Simulation summary

Formula & System & Method & Remark & Bader atomic charge Q of the attacked zinc centre [e] & net Bader charge on the departing O [e] \\
\hline
ZnSnO$_3$ in non-crystalline form & reaction Zn-O + H2 → Zn-H + H-O of one molecule with one Zn-O bond, at one 1.99 Å bond picked as typical, with the attacked Zn bonded to 4 O, and the leaving O to 4 Zn at angles of 90°, 109° and 113° to the bond, before the molecule comes & r²SCAN+rVV10 & a learned potential made the glass & 1.31 & -1.25 \\